Computed values

According to LDA, NiPtCu4Fe2 (Amm2, No. 38) (remark: doubtful: it includes the strain energy of another functional's geometry) has an energy of formation of 0.1 eV/atom.
At the r2SCAN+D3(BJ) level, ZrHf2STeSe4 (Cm, No. 8) shows an energy of formation of -1.5 eV/atom.
At the PBE level, CuNiFeCr (P4mm, No. 99) (remark: doubtful: it includes the strain energy of another functional's geometry) shows an energy of formation of 0.2 eV/atom.
At the PBEsol level, Bi2PdPtY2 (R3m, No. 160) shows an energy of formation of -1.0 eV/atom.
In the lab, GeO2 (phase not stated) shows a formation enthalpy of -536.8 kJ/mol (298 K). At the SCAN level, GeO2 (P63/mmc, No. 194) (remark: doubtful: it includes the strain energy of another functional's geometry) shows an energy of formation of -1.6 eV/atom.
At the PBE level, ordered SrZr0.5Ti0.5O3 (P4mm, No. 99) shows an energy of formation of -3.2 eV/atom.
At the LDA level, CdLaLiP2 (Pmmm, No. 47) (remark: doubtful: it includes the strain energy of another functional's geometry) shows an energy of formation of -0.8 eV/atom.
According to r2SCAN, CdHgTe2 (P3m1) has an energy of formation of -0.4 eV/atom.
According to r2SCAN, ordered Cs0.75Rb0.25H (Pm-3m, No. 221) has an energy of formation of -0.3 eV/atom.
According to MACE-MPA-0 (machine-learned potential), CoFeNb8Si2 (P422, No. 89) has an energy of formation of -0.3 eV/atom.
At the r2SCAN level, ordered Zr0.5Ti0.5PtSi (Pmn21, No. 31) shows an energy of formation of -1.1 eV/atom.
At the PBEsol level, Mg2AsBr (R3m, No. 160) shows an energy of formation of -0.7 eV/atom.
According to PBE, Ga2InAs3 (Cmc21, No. 36) has an energy of formation of -0.3 eV/atom.
At the LDA level, Sn2CoFe (P6/mmm, No. 191) (remark: doubtful: it includes the strain energy of another functional's geometry) shows an energy of formation of -0.1 eV/atom.
According to r2SCAN, PbCdMg2F8 (I4/mmm, No. 139) (remark: doubtful: it includes the strain energy of another functional's geometry) has an energy of formation of -3.0 eV/atom.
According to r2SCAN, Ni2As (P-62m, No. 189) (remark: doubtful: it includes the strain energy of another functional's geometry) has an energy of formation of -0.2 eV/atom.
According to PET-OMat-S (machine-learned potential), ordered In0.5Al0.5N (Cm, No. 8) has an energy of formation of -0.6 eV/atom.
At the PBE level, Al5InP6 (Cm) (remark: doubtful: it includes the strain energy of another functional's geometry) shows an energy of formation of -0.6 eV/atom.
When SnO2 (tetragonal, P42/mnm) is measured, the formation enthalpy is -580.7 kJ/mol (298 K). At the PBEsol level, SnO2 (Pbca, No. 61) shows an energy of formation of -1.7 eV/atom.
According to MACE-MPA-0 (machine-learned potential), Co6VTiN2 (Fm-3m, No. 225) has an energy of formation of -0.1 eV/atom.
At the PBE level, Pd3Cs2Se4 (Fmmm, No. 69) shows an energy of formation of -0.8 eV/atom.
According to PBE, ordered Sc0.8Al0.1Ga0.1N (R-3m, No. 166) has an energy of formation of -1.6 eV/atom.
At the PBE level, ordered Hf0.25Ti0.25Zr0.5O2 (P1, No. 1) shows an energy of formation of -3.3 eV/atom.
According to PET-OMat-S (machine-learned potential), ordered Ga0.75Al0.25N (C2/m, No. 12) has an energy of formation of -0.3 eV/atom.